Crystal, Space group, System, Functional, Remark, net spin moment [μB/atom]
Fe5Co4Pd, "P4/mmm, #123", "under biaxial strain of +2% in the (001) plane, other dimensions fixed", vdW-DF-C09, -, 2.1
Sr2RuBiO6, "Fm-3m, #225", -, r²SCAN, not the ground state, 0.3
Fe2CoPt, "Pmmm, #47", -, LDA, -, 1.6
LiFeMn2O6, "R3, #146", -, GGA-PBEsol, -, 0.1
Li2TaOsO6, R3, -, GGA-PBEsol, -, 0.2
CaFe2Te4, Imma, -, AM05, -, 0.0
Gd2NiAs2, P63/mmc, -, PBE+U, -, 2.8
Cs2TlNiF6, Fm-3m, -, LDA, -, 0.1
ordered MnS0.5Te0.5, "Pm, #6", uniaxial strain ε = +1.5% along [100], GGA-PBEsol, -, 0.0
MnCuSSe, -, 2D sheet, LDA, not the ground state, 1.0
ZrVSe2Te2, "Pm, #6", [010]–[001] shear strain: +4.5%, PBE+D3(BJ), -, 0.2
TiNbCo6, "P-6m2, #187", [0001]–[1-100] shear strain: +0.75%, GGA-PBEsol, -, 0.0